gas-phase elimination of atomic fluorine from (COF)₂⁺ yielding OCFCO⁺, parent molecule: oxalyl fluoride / ωB97M-V//ωB97X-D3(BJ) (remark: not checked against measurements) / dissociation energy at 0 K 1.70 eV
rutile TiO₂ with 2 Al_Ti and 1 V_O per 8-f.u. cell, SG Cm, 1 SQS cell, unstressed, ideal-rutile axes a ≤ b / r²SCAN+rVV10 (remark: not checked against measurements; undoped rutile TiO2 comes out much too soft; includes local shifts around the defects) / mean polar displacement of Ti along a 0.072 Å / mean polar displacement of Ti along b 0.072 Å / mean polar displacement of Ti along c 0.007 Å / ionic polarization from formal charges 9.2 μC/cm²
Ru monomer on W(110) with a quarter of the first-layer atoms replaced by In / transition-state theory on RPBE with r²SCAN+rVV10's prefactor (remark: not checked against measurements; the added element's arrangement is assumed) / rate per path of hopping in the easiest direction (25 °C) 4.8e-17 s⁻¹ / rate per path of hopping in the easiest direction (100 °C) 2.9e-11 s⁻¹ / rate per path of hopping in the easiest direction (250 °C) 0.00011 s⁻¹ / rate per path of hopping in the easiest direction (400 °C) 0.49 s⁻¹
Si4O5N2 on Si(001), Si dangling bond (backed by three Si, a centre of the Pb family) near the interface, 0.9 Å into the Si from interface 1, total charge 0, reaction: Si-H + HF → Si-F + H2 / RPBE (remark: one path at one site in one model; the reactants have a lower arrangement; not checked against measurements) / energy of the initial state relative to the neutral passivated site alone and HF in the gas 1.24 eV
the bcc Mo(110) / bcc W(110) junction, listed from the bottom up, strained by up to 0.3%, close-packed rows parallel / r2SCAN meta-GGA (remark: this method missed its lab check; an idealized interface) / work of adhesion (between the lower Mo and the upper W) 6.59 J/m²
amorphous HfO₂/amorphous SiO₂ heterostructure, O atom (bonded to 1 H at 0.96 Å, 1 Si at 1.67 Å and 1 Hf at 2.23 Å; bonded to the added H; 1.6 Å into the amorphous SiO2 from the interface) at interstitial H (charge +1; 2.1 Å into the amorphous SiO2 from the interface) in a stack / HSE06 ΔSCF (remark: atoms' shifts narrowly missed their lab check; one small model of the interface; not converged with the cell's size) / core-level O 1s binding-energy shift (relative to the same atom without the defect) 3.62 eV
InGaZnO₄ in the amorphous phase, O atom (of a hydroxyl; neighbours In at 2.15 Å (which has 6 O), In at 2.25 Å (6 O), In at 2.51 Å (6 O); H at 0.991 Å; 0.99 Å from the defect) at interstitial H (charge +1; as a hydroxyl; nearest metals In at 2.5 Å, In at 2.7 Å, Ga at 2.7 Å, Ga at 2.9 Å and In at 3.1 Å), broadened by 1 eV, energy scale aligned to the experimental peak of ZnO / r²SCAN with half a core hole (remark: not checked against measurements; a learned potential made the glass) / peak cross-section of the O K-edge absorption (1st of 2 peaks) 0.96 Mb / peak cross-section of the O K-edge absorption (2nd of 2 peaks) 1.40 Mb
CCHCHCHCCH₂CH₂CHO adsorbed on the Rh (111) facet / rev-vdW-DF2 (remark: this method missed its lab check; some starts fell apart, so it may be short-lived) / formation energy (against CH4(g), H2O(g) and H2(g)) 7.03 eV
bulk PbTiO₃ with the polar tetragonal P4mm structure, at -3% biaxial strain in its (001) plane / r²SCAN+rVV10 (remark: not checked against measurements) / spontaneous polarization normal to (001) 117.7 μC/cm²
OH(ads) on Si₀.₅Ge₀.₅(100)-(2×1)-H, with two H per dimer, one on each atom, adsorbed without dissociation, 0.82/nm² / r²SCAN+rVV10 (remark: one random arrangement of the alloy; a bond of the surface opens) / shortest bond from adsorbate O to surface Si 1.65 Å / largest change in O-H bond length on adsorption -0.010 Å
gas-phase reaction Al(N(CH3)2)Br2 → AlBr2 + N(CH3)2 / RPBE//PBE0-D3(BJ) (remark: not checked against measurements) / reaction enthalpy at 298 K 313.4 kJ/mol
pristine α-Al₂O₃(0001), Si atom (in Cl5Si2; bonded to 2 Cl and Si, and to 3 O of the surface) of reacted Si2Cl6 (split into Cl5Si2 (on Al and O) and Cl (on Al)), adsorbed at an areal density of 0.73/nm² / r²SCAN ΔSCF on r²SCAN+rVV10 geometries (remark: its lab check passed, but had no case like this; other products may be lower) / core-level Si 2p3/2 binding energy (from the vacuum level of the adsorbate-free surface, calibrated to one measured line) 107.86 eV
free-standing (0001) film of 10 cation layers cut from layered hexagonal (P63/mmc) GaN, indexing cell: 3.3 × 3.3 × 4.7 Å, adsorbates: none / one-shot HSE06 on r²SCAN+rVV10 orbitals and geometries (remark: not checked against measurements; the k-mesh can miss a band edge) / ionisation energy (mean of both faces) 5.74 eV / electron affinity (mean of both faces) 2.91 eV / calculated band gap (counting any surface states) 2.83 eV
amorphous SiO₂ with 4.1 OH/nm², reaction C2H2N3* + H2 → triazole + H* at a full inhibitor layer of 1,2,4-triazole (bound by triazole + OH* → C2H2N3* + H2O; 3.4 per nm²), 1.45 nm² supercell / r²SCAN+rVV10 (remark: one patch of a glass that a learned potential made; the slab has a lower form) / Bader charge of the reacting Si atom at the transition state 3.26 e
hydroxylated monoclinic HfO₂(001) with 7.6×10¹⁴ cm⁻² bridging OH groups, reaction O-H* + TaCl5 → O-TaCl4* + HCl (first ligand exchange), 1.06 nm² surface cell / HSE06-D3(BJ)//r²SCAN+rVV10 (remark: not checked against measurements; other bonds change too) / reaction energy (from the separated reactants to the separated products) -2.08 eV / reaction energy (from the separated reactants to the adsorbed products, before desorption) -2.62 eV / desorption energy of the gaseous product 0.54 eV
isolated Hf atom on defective free-standing ML GaS (one V_S, upper face) / RPBE on r²SCAN+rVV10 geometries (remark: not checked against measurements; a trap on the path costs more to leave; from below, a trap on the path costs more to leave; assumes that the spin changes freely; leaving the opening costs more) / barrier to pass through the sheet from where it lands (from above) 2.04 eV / barrier to pass through the sheet from where it lands (from below) 0.18 eV
two-atom system of uncharged Be and Nb in free space, lowest-lying state found, classical elastic scattering, repulsive part of the interaction, vs. relative kinetic energy / scalar-relativistic LDA (remark: not checked against measurements) / momentum-transfer cross section (at 100 eV) 2.19 Å² / momentum-transfer cross section (at 300 eV) 1.19 Å² / momentum-transfer cross section (at 1000 eV) 0.527 Å² / momentum-transfer cross section (at 3000 eV) 0.212 Å²
O₃ on an otherwise clean Ir(111) surface, adsorbed without dissociation, 0.98/nm² / rev-vdW-DF2 (remark: the same calculation in r2SCAN+rVV10 missed its lab check; at best metastable, as a reacted form is lower in r2SCAN+rVV10) / adsorption energy (negative if bound) -2.54 eV
gas-phase reaction AlCl2(NEt2) → AlHCl2 + EtN=CHMe / transition-state theory on ωB97M-V//PBE0-D3(BJ) (remark: not checked against measurements; the saddle lies below the separated products) / log10 of the high-pressure rate constant in s⁻¹ (200 °C) -2.7 / log10 of the high-pressure rate constant in s⁻¹ (300 °C) 0.1 / log10 of the high-pressure rate constant in s⁻¹ (400 °C) 2.1
diamond cubic Si (Fd3̄m, #227), (Clᵢ + Sb_Si) complex, total magnetic moment 1 μB for q = +1 and 0 μB for q = 0, metastable configuration at q = 0 / r2SCAN meta-GGA (remark: one charge is never the lowest (negative U); the pair isn't bound at some charges; such values missed their lab check) / relaxation energy (charge +1, from the geometry of charge 0) 0.27 eV
vacancy of P in free-standing monolayer phosphorene / HSE06 hybrid DFT / most stable charge with Fermi level in mid gap 0.00 e / highest stable charge 0.00 e / lowest stable charge -1 e
freestanding ZrO₂ membrane with (110) faces and 7 cation layers, derived from the polar oIII polymorph (Pca2_1), polar axis along c, clean surfaces / HSE06 on r²SCAN+rVV10 geometries (remark: not checked against measurements) / surface energy (mean of both faces) 1.61 J/m2 / energy relative to the bulk monoclinic (P21/c) phase 596.0 meV per cation / energy of the crystal that it was cut from relative to the bulk monoclinic (P21/c) phase 62.7 meV per cation / magnitude of the difference between its faces' vacuum levels 0.15 eV
subsurface interstitial O under the ferromagnetic Co(0001) surface, O: 2.1 at./nm², strongest-binding site ≤ 2.15 Å deep / RPBE on rescaled rev-vdW-DF2 geometries (remark: the same calculation in rev-vdW-DF2 missed its lab check on pure metals) / absorption energy (O taken from gaseous H2O minus H2, negative if exothermic) 2.62 eV / energy relative to O on the surface 2.62 eV
gaseous SiCl2(CH2CH2CH3)(OSiH2OSiH2OH) / ωB97X-D3(BJ) / dipole moment 1.01 D